DFT results

HSE06 hybrid DFT predicts that the (11-20) surface of In2GaNSb2 (#156) (film thickness 8.2 Å) (remark: doubtful: this k-mesh is coarse for a metal) has an ionization potential (IP) of 4.9 eV.
TASK gives SrLiAgAlSe4 (#5) a computed band gap of 0.0 eV.
rVV10 predicts that a nanosheet of FePb2C6N6 (#147) (number of layers: 2) has an ionization potential (IP) of 4.3 eV.
GGA-PBEsol gives Pb substituting for V in GdVO4 (I41/amd) (1 in 6) a net spin magnetization integrated over the cell of 41 μB and a maximum spin magnetic moment on a single atom of 6.881 μB.